Calculated properties

With r²SCAN, we obtain for tetragonal Cl2 Li1 Tl1 in I4/mcm a formation energy of -1.59 eV/atom. Calculations on rhombohedral Au1 Cs5 P2 in R$\bar{3}$m with r²SCAN+rVV10 yield a formation energy of -0.49 eV/atom. Calculations on hexagonal perovskite cesium trichlorocuprate(II) in P6$_{1}$22 with r²SCAN+rVV10 yield a formation energy of -1.47 eV/atom. Calculations on monoclinic Cu1 Mn1 O6 W1 in P2$_{1}$ with r²SCAN yield a formation energy of -1.82 eV/atom. With PBE, we obtain for pyrochlore-type tungstic oxide a formation energy of -2.13 eV/atom. As measured, WO3 (monoclinic, P21/c) has a formation enthalpy of -842.7 kJ/mol (298 K). With r²SCAN, we obtain for trigonal N8 Sn3 Sr4 Zn2 in P$\bar{3}$m1 a formation energy of -0.41 eV/atom. Calculations on monoclinic B1 Er2 Ir6 in Cm with PBE yield a formation energy of -0.62 eV/atom. With r²SCAN+rVV10, we obtain for tetragonal Mn3 Te4 Zn1 in I$\bar{4}$2m a formation energy of -0.51 eV/atom. Calculations on rhombohedral Ge1 Mn6 Nb6 in R$\bar{3}$m with PBE yield a formation energy of -0.15 eV/atom. Calculations on orthorhombic Cs1 Li1 Se3 Th1 in Cmcm with r²SCAN yield a formation energy of -1.84 eV/atom. Calculations on orthorhombic Ag2 Ra1 Sn1 Te4 in I222 with r²SCAN+rVV10 yield a formation energy of -0.61 eV/atom. Calculations on hexagonal GST-225 with r²SCAN+rVV10 yield a formation energy of -0.08 eV/atom. Experimentally, it has a formation enthalpy of -0.1107 eV/atom (layered tetradymite-like, 298 K, silver-saturated, extrapolated from 455-505 K, EMF of galvanic cells). With r²SCAN, we obtain for orthorhombic As1 C1 Ta2 V1 in Cmcm a formation energy of -0.61 eV/atom. With r²SCAN+rVV10, we obtain for GaSiCl3 in P2/m a formation energy of -1.04 eV/atom. Calculations on rhombohedral Br12 Cs4 Sn3 in R$\bar{3}$m with r²SCAN+rVV10 yield a formation energy of -1.39 eV/atom. With r²SCAN+rVV10, we obtain for monoclinic Rb1 Se3 Ta1 in C2/m (treated as non-magnetic) a formation energy of -1.07 eV/atom. Calculations on tetragonal Cu1 Hf3 Mg1 Os2 in I4mm with r²SCAN yield a formation energy of -0.41 eV/atom. Calculations on monoclinic F1 O2 V2 in C2/c with r²SCAN yield a formation energy of -2.67 eV/atom. Calculations on monoclinic Cr2 H5 P4 Rb9 in C2/m with r²SCAN+rVV10 yield a formation energy of -0.35 eV/atom. Calculations on orthorhombic Hf1 Mn1 O3 in Ibca with r²SCAN+U yield a formation energy of -3.10 eV/atom. With r²SCAN+rVV10, we obtain for PdRhTe2 in P-3m1 a formation energy of -0.26 eV/atom. With r²SCAN+rVV10, we obtain for hexagonal Mg1 Na6 Se4 in P6$_{3}$mc a formation energy of -1.30 eV/atom. Calculations on orthorhombic Os1 Zr3 in I222 with r²SCAN yield a formation energy of -0.30 eV/atom. Calculations on tetragonal Ga2 Ir2 Mn8 Pt7 in I4mm with r²SCAN yield a formation energy of -0.62 eV/atom.